At the HSE06@PBE level, YLuAl2O6 (P-3m1, No. 164) shows a calculated band gap of 5.35 eV.
At the DFT (r2SCAN) level, orthorhombic NiGe (Pnma, No. 62) (-0.75% axial strain in the [100] direction) shows a calculated band gap of 0.00 eV.